Simulation summary

* lithium indium telluride (LiInTe2) in Fd-3m, #227: GGA-PBEsol ΔH_f -0.51 eV per atom
* Pb2Hg3S5 in I-4m2, #119, -1% equibiaxial strain in (001): PET-OMat-S (machine-learned potential) volume per atom 30.3 Å³/atom
* K3AgCr2O8 in P-3m1, #164: SevenNet-0 (machine-learned potential) volume per atom 17.1 Å³/atom
* MgEu2Hg2 in P4/mbm, #127: PBE+U magnetization M 3.02 μB/atom